[r2SCAN meta-GGA] AlCo3Mn2 in Cmmm: crystal density = 7.62 g/cm³, energy above the convex hull of competing phases = 36 meV per atom, cohesive energy per atom = 4.31 eV atom⁻¹, DOS at the Fermi level = 0.37 per eV per atom
[r2SCAN meta-GGA] Mo2Nb5Ta5 in C2/m: crystal density = 12.30 g/cm³, energy above the convex hull of competing phases = 31 meV per atom, cohesive energy per atom = 6.98 eV atom⁻¹, DOS at the Fermi level = 1.12 per eV per atom
[r2SCAN meta-GGA] Co15Ge16Mg16Pd in I-42m: crystal density = 5.70 g/cm³, energy above the convex hull of competing phases = 12 meV per atom, cohesive energy per atom = 3.65 eV atom⁻¹, DOS at the Fermi level = 0.50 per eV per atom
[r2SCAN meta-GGA] C2CdO6Zn in R-3: crystal density = 4.77 g/cm³, energy above the convex hull of competing phases = -1 meV per atom, cohesive energy per atom = 5.02 eV atom⁻¹
[r2SCAN meta-GGA] InNi9Sb2 in P4/mmm: crystal density = 9.77 g/cm³, energy above the convex hull of competing phases = 36 meV per atom, cohesive energy per atom = 4.18 eV atom⁻¹, DOS at the Fermi level = 0.36 per eV per atom
[r2SCAN meta-GGA] Ba2ThS4 in Pbam: crystal density = 4.88 g/cm³, energy above the convex hull of competing phases = -3 meV per atom, cohesive energy per atom = 5.53 eV atom⁻¹
[r2SCAN+rVV10] Ca2O6SbSc in P21/c: crystal density = 4.72 g/cm³, energy above the convex hull of competing phases = -58 meV per atom, cohesive energy per atom = 5.89 eV atom⁻¹
[r2SCAN+rVV10] Ag16Se8Sn7TaTe16 in Pm: crystal density = 6.06 g/cm³, energy above the convex hull of competing phases = 92 meV per atom, cohesive energy per atom = 3.17 eV atom⁻¹, DOS at the Fermi level = 0.02 per eV per atom
[r2SCAN meta-GGA] Ga5S21Y9 in R3: crystal density = 4.07 g/cm³, energy above the convex hull of competing phases = 28 meV per atom, cohesive energy per atom = 5.05 eV atom⁻¹
[r2SCAN+D4] F32H16N16O48TiXe15 in Cm: crystal density = 3.18 g/cm³, energy above the convex hull of competing phases = 151 meV per atom, DOS at the Fermi level = 0.11 per eV per atom
[r2SCAN meta-GGA] Hf2PZr in Cmcm: crystal density = 10.26 g/cm³, energy above the convex hull of competing phases = 2 meV per atom, cohesive energy per atom = 6.34 eV atom⁻¹, DOS at the Fermi level = 0.61 per eV per atom
[r2SCAN meta-GGA] AlCa2GaO5 in Ima2: crystal density = 4.02 g/cm³, energy above the convex hull of competing phases = 15 meV per atom, cohesive energy per atom = 5.70 eV atom⁻¹
[r2SCAN meta-GGA] F48In8MoP7 in P-1: crystal density = 3.65 g/cm³, energy above the convex hull of competing phases = 74 meV per atom, cohesive energy per atom = 4.03 eV atom⁻¹
[r2SCAN+rVV10] Li2Pb2S3 in C2/m: crystal density = 5.57 g/cm³, energy above the convex hull of competing phases = 36 meV per atom, cohesive energy per atom = 3.66 eV atom⁻¹
[r2SCAN+U] O32OsSr16V7 in Pmmm: crystal density = 5.48 g/cm³
[r2SCAN+rVV10] Nb3Sb3Te4 in I-42m: crystal density = 8.04 g/cm³, energy above the convex hull of competing phases = 67 meV per atom, cohesive energy per atom = 4.26 eV atom⁻¹, DOS at the Fermi level = 0.51 per eV per atom